First-principles data

Calculations on KGdS2 in R-3m with r2SCAN yield a max. atomic spin moment ms of 7.003 μB.

Calculations on the Ta-V-Ni compound TaV5Ni2 in P-4m2 with PET-OMat-S (machine-learned potential) yield a Voigt–Reuss–Hill shear modulus of 91.94 GPa, a Young's modulus (Voigt–Reuss–Hill average) of 236.1 GPa, a highest zone-center phonon frequency of the computed cell of 357.8 cm⁻¹, a ΔH_mix relative to Ta3Ni (Pm-3n) and V3Ni (Pm-3n) of 24.09 meV per atom, a Poisson's ratio (Voigt–Reuss–Hill average) of 0.284 and a polycrystalline longitudinal sound velocity of 5.947 km s⁻¹.

With SevenNet-l3i5 (machine-learned potential), we obtain for the Au-Cu-In-Ga compound Au8Cu6InGa in Cmmm (remark: doubtful: it relaxed to a cell whose proportions differ from the given one's by over 8%) a Voigt–Reuss–Hill shear modulus of 18.58 GPa, a Young's modulus (Voigt–Reuss–Hill average) of 53.09 GPa, a highest zone-center phonon frequency of the computed cell of 168.8 cm⁻¹, a ΔH_mix relative to Au4Cu3In (I4/mmm) and Au4Cu3Ga (I4/mmm) of -3.378 meV per atom, a Poisson's ratio (Voigt–Reuss–Hill average) of 0.429 and a polycrystalline longitudinal sound velocity of 3.259 km s⁻¹.

Calculations on substitutional Hg on the Au site (HgAu) in Au-Cu compound Au2Cu13 in P-1 (1 out of 4) with SOGGA (remark: doubtful: it includes the strain energy of another functional's geometry) yield a ΔE_sub of 0.5 eV.

Calculations on a neutral Se vacancy (next to 2 Te) in BaTeSe in Imm2 (36-atom cell) with rev-vdW-DF2 yield a density of states N(E) averaged over approximately EF ± 0.4 eV of 0.160 states/eV per atom.

Calculations on calcium magnesium palladium silicide (CaMgPd2Si2) in P-3m1 with optB86b-vdW yield a density of states N(E) averaged over approximately EF ± 0.4 eV of 0.413 states/eV per atom.

Calculations on the (100) face of Mg-La-Ir compound Mg4LaIr2 in P4_2/mnm (d_slab = 4.2 Å) with PBEsol yield a calculated bandgap energy of 0.0 eV.

With SCAN, we obtain for lithium iron tin oxide (LiFeSn2O6) in R3 (remark: doubtful: it includes the strain energy of another functional's geometry) a ΔEf of -1.9 eV/atom.